Computed values

the reaction cyclo[CCHCH(O)CHCH]* → CHCH(O)CHCHC* on W(110) | optB88-vdW//rev-vdW-DF2 (remark: not checked against measurements) | reaction energy (each species adsorbed separately) -0.53 eV
COOH(ads) → CO2(ads) + H(ads) on NiAl(110) with mixed Al/Ni termination | rev-vdW-DF2 (remark: not checked against measurements) | reaction energy (each species adsorbed separately) -0.38 eV
the reaction Ir(CH3NC(CH2)NCH3)(CO)2* → Ir(CO)2* + CH3NC(CH2)NCH3* on Si-terminated IrSi(011) (axes b < a < c) | RPBE//rev-vdW-DF2 (remark: this method puts whole depositions too far uphill) | reaction energy (each species adsorbed separately) -0.49 eV
clean molybdenum (110) surface, reaction MoO2(acac)2 → MoO(acac)2* + O* (MoO2(acac)2 = bis(acetylacetonato)dioxomolybdenum) at a full inhibitor layer of bis(dimethylamino)dimethylsilane (bound by SiMe2(NMe2)2 → SiC6H17N2* + ½ H2; 2.0 per nm²), simulation cell cross-section 1.54 nm² | r2SCAN+rVV10 (remark: not checked against measurements; the inhibitors move aside, over an unknown barrier) | reaction energy (from the separated reactants to the adsorbed products) -1.55 eV